First-principles data

rev-vdW-DF2 gives PdP2Br4 (Immm) a magnetic moment of 0.00 μB per atom.